First-principles data

Q: What does HSE12s give for an In dopant on a Zn site (In_Zn) in hexagonal KZnSb (space group No. 187) (1 in 8) (remark: doubtful)?
A: The total spin moment per cell is 0.000 μ_B and the largest atomic spin magnetic moment is 0.000 μ_B.

Q: What does DFT (PBEsol) give for a Cr dopant on a Co site (Cr_Co) in double perovskite Sr2CoTeO6 (1 in 4)?
A: The total spin moment per cell is 11.07 μ_B and the largest atomic spin magnetic moment is 2.472 μ_B.

Q: What does DFT (PBEsol) give for an Ir dopant on a Si site (Ir_Si) (site 1 of 3) in HP2-silicon disulfide (1 in 12)?
A: The total spin moment per cell is 1 μ_B and the largest atomic spin magnetic moment is 0.348 μ_B.

Task: estimate the SCAN+rVV10 result for a neutral N antisite on the C site (N_C) in orthorhombic NaHCN2 (space group No. 57) (40-atom cell).
Answer: total spin moment per cell 1 μ_B and largest atomic spin magnetic moment 0.393 μ_B

Task: estimate the r2SCAN meta-GGA result for Ga substituting for Ge (site 1 of 2) in YGe2NbO8 (space group I-4m2) (1 in 8).
Answer: total spin moment per cell 0.999 μ_B and largest atomic spin magnetic moment 0.045 μ_B

Task: estimate the r2SCAN meta-GGA result for a neutral Mg-site vacancy (V_Mg) in rhombohedral Mg3Zn4O7 (space group No. 146) (28-atom cell).
Answer: total spin moment per cell 2 μ_B and largest atomic spin magnetic moment 0.304 μ_B

Task: estimate the DFT (PBEsol) result for a Bi dopant on a Si site (Bi_Si) in orthorhombic zinc metasilicate (ZnSiO3) (space group No. 72) (1 in 8).
Answer: total spin moment per cell 1 μ_B and largest atomic spin magnetic moment 0.199 μ_B

Q: What does rSCAN give for Pd substituting for Ga in Ga2S2Te (space group I41md) (1 in 12)?
A: The total spin moment per cell is 1 μ_B and the largest atomic spin magnetic moment is 0.363 μ_B.

Q: What does PBEsol+SOC give for As substituting for Se in a sheet of Th2S2SeH2 (1 in 4) (remark: doubtful: the moment doesn't fit the electron count, so bands are partly filled on this k-mesh)?
A: The total spin moment per cell is 0.796 μ_B, the largest atomic spin magnetic moment is 0.142 μ_B and the maximum absolute site-resolved orbital moment m_orb is 0.021 μ_B.

Q: What does r2SCAN meta-GGA give for a neutral N vacancy in RbVN2 (space group Fd-3m) (32-atom cell) (remark: doubtful: the moment doesn't fit the electron count, so bands are partly filled on this k-mesh)?
A: The total spin moment per cell is 0.867 μ_B and the largest atomic spin magnetic moment is 0.129 μ_B.

Q: What does r2SCAN meta-GGA give for a neutral Nb-site vacancy (V_Nb) in rhombohedral NaBa3NbO6 (space group No. 167) (44-atom cell)?
A: The total spin moment per cell is 5 μ_B and the largest atomic spin magnetic moment is 0.766 μ_B.

Task: estimate the TASK result for Te substituting for I in a sheet of InPbClI2 (25% Te) (remark: doubtful).
Answer: total spin moment per cell 1 μ_B

Q: What does r2SCAN meta-GGA give for a neutral F vacancy in BaV2F6 (space group P-31m) (27-atom cell) (remark: not the ground state)?
A: The total spin moment per cell is 19 μ_B and the largest atomic spin magnetic moment is 2.487 μ_B.

Task: estimate the HISS result for V substituting for Ta (site 1 of 2) in 4Hb-TaS2 (space group P63/mmc) (1 in 12) (remark: doubtful: the cells may be in different spin or electronic states, so their differences needn't come from the stated change).
Answer: total spin moment per cell 2.507 μ_B

Task: estimate the LDA (VWN)+U result for a Zn dopant on a Ni site (Zn_Ni) in O1-nickel dioxide (space group No. 164) (16.7% Zn).
Answer: total spin moment per cell 2 μ_B and largest atomic spin magnetic moment 0.253 μ_B

Q: What does r²SCAN+rVV10 give for a vanadium dopant on an Ir site in rhombohedral Ca4IrO6 (space group No. 167) (1 in 4)?
A: The total spin moment per cell is 2 μ_B and the largest atomic spin magnetic moment is 0.442 μ_B.

Q: What does HSE06 hybrid DFT give for a neutral Ag vacancy (site 1 of 2) in PtNi2Ag3O6 (space group C2/m) (36-atom cell)?
A: The total spin moment per cell is 8 μ_B and the largest atomic spin magnetic moment is 1.718 μ_B.

Q: What does SCAN+rVV10 give for Sc substituting for Ge in GeSe2 (space group I-42d) (1 in 10)?
A: The total spin moment per cell is 0.926 μ_B and the largest atomic spin magnetic moment is 0.067 μ_B.

Q: What does r2SCAN meta-GGA give for a Ni dopant on a Cu site (Ni_Cu) in α-copper indium diselenide (1 in 8)?
A: The total spin moment per cell is 1.074 μ_B and the largest atomic spin magnetic moment is 0.842 μ_B.

Q: What does DFT (PBEsol) give for a Se dopant on an O site (Se_O) (site 4 of 4) in monoclinic UCu2P2O10 (space group No. 12) (1 in 20)?
A: The total spin moment per cell is 0.000 μ_B and the largest atomic spin magnetic moment is 0.592 μ_B.

Q: What does DFT-LDA give for a P dopant on an O site (P_O) (site 4 of 6) in triclinic In2CrMnO6 (space group No. 1) (1 in 18)?
A: The total spin moment per cell is 20 μ_B and the largest atomic spin magnetic moment is 3.943 μ_B.

Task: estimate the r2SCAN meta-GGA result for a Ru dopant on a Rh site (Ru_Rh) in rhombohedral Sr3InRhO6 (space group No. 167) (1 in 4).
Answer: total spin moment per cell 1 μ_B and largest atomic spin magnetic moment 0.659 μ_B

Q: What does r2SCAN meta-GGA give for a Ti dopant on a Cd site (Ti_Cd) in wurtzite cadmium selenide (space group No. 186) (25% Ti)?
A: The total spin moment per cell is 1.98 μ_B and the largest atomic spin magnetic moment is 1.634 μ_B.

Task: estimate the DFT (PBEsol) result for a neutral N-site vacancy (V_N) (3-fold site) in orthorhombic HPN2 (space group No. 19) (32-atom cell).
Answer: total spin moment per cell 1 μ_B and largest atomic spin magnetic moment 0.129 μ_B